1. SiO2 on Si3N4, O atom (bonded to 2 Si at 1.61 to 1.67 Å with an angle of 126°; 2.4 Å from the defect's centre; 0.8 Å into the amorphous Si3N4 from the interface) at a Si dangling bond (backed by two N and one O) with added Br (charge 0; 0.2 Å into the amorphous SiO2 from the interface) in a stack: HSE06 ΔSCF (remark: atoms' shifts narrowly missed their lab check; one small model of the interface) ΔEB(O 1s) relative to the same atom in the defect-free system 0.29 eV
2. clean monoclinic HfO2(-111) surface, one impact of a neutral 50 eV Ar atom, incident 55° off normal, on a line 1.49 Å from O 0.6 Å below the top and 0.70 Å from Hf 0.9 Å below the top, slab at 0 K: r2SCAN molecular dynamics (remark: one trajectory, not a mean) maximum depth d_max of Ar below the topmost host atom (negative above it) 0.16 Å, distance of closest approach between the projectile and any Hf atom 1.56 Å, distance of closest approach between the projectile and any O atom 1.57 Å, energy of the most energetic O recoil in the target 7.78 eV, energy of the most energetic Hf recoil in the target 9.54 eV
3. TiSi (No. 62), La diffusion via vacancies, Si-site substitution plus Si vacancy, b < c < a cell convention: optB86b-vdW on r2SCAN geometries (remark: not checked against measurements; the host rearranges differently round the pair and the lone vacancy; in the lowest pair an atom of Ti has filled the Si vacancy and left its own site empty) solute–vacancy binding energy (positive = attractive) 2.16 eV
4. 4H-SiC, complex formed by vanadium at the Si position and H at an interstitial site, 4H polytype, charge +1, spin 1/2, on the quasi-cubic site of Si, about C1 symmetry, nucleus: C with 3 Si at 1.86 Å and 1 V at 1.98 Å, 1.98 Å from the atom with the most spin: DD-PBE0 on HSE06 geometries isotropic ¹³C hyperfine coupling constant -11.2 MHz, dipolar part of the ¹³C hyperfine interaction, (A∥ − A_iso)/2 4.09 MHz, net spin within the atom's Voronoi cell 0.027 electrons
5. Al on Si's site near the interface of SiO2 on the polar faces of Al0.25Ga0.75N, 5.7 Å into the amorphous SiO2 from interface 2, the N face, (000-1), of Al0.25Ga0.75N against SiO2, at a site bonded to 4 O: DFT-HSE06 (remark: one site in one model) net magnetic moment (spin only) in charge state +1 0.00 μB, minimum bond length at the Al atom (Al–O bond), charge state +1 1.673 Å, Q(Al) from IAO analysis, charge state +1 1.50 e
6. vacant O site near the interface of the HfO2/SiO2 stack on the (110) face of Si, 0.2 Å into the amorphous SiO2 from interface 1, the upper (110) face of Si against SiO2, at a site bonded to 2 Si, Fermi level at the VBM of Si, against O2 molecules: DFT-HSE06 (remark: one site in one model; not converged with the cell's size; not checked against measurements) ΔHf (q = +2) 6.53 eV, ΔHf (q = -2) 8.68 eV
7. Nb2N (No. 162), Na at the Nb position (Na_Nb): RPBE on r2SCAN geometries (remark: not checked against measurements) defect formation energy of dissolved Na, chemical potentials fixed by bulk Na and bulk Nb 2.61 eV
8. wurtzite AlN with Mg on 12.5% of the cation sites and Zr on 12.5% of the cation sites, with the dopants filling whole columns along c, stress-free, Al36Mg6Zr6N48 cell, lowest unconstrained path found for polarization reversal in 48 formula units: HSE06 on r2SCAN+rVV10 geometries theoretical Eg (at the transition state) 3.88 eV